With HSE06 hybrid DFT, we obtain for substitutional lanthanum on the hafnium site neighboring substitutional lanthanum on the hafnium site (La_Hf–La_Hf) in ferroelectric orthorhombic HfO2 a binding energy (positive if they attract) (Fermi level at mid-gap) of -0.11 eV, a binding energy (positive if they attract) (Fermi level at the conduction band's bottom) of -0.11 eV and a binding energy (positive if they attract) (between neutral defects) of 0.43 eV.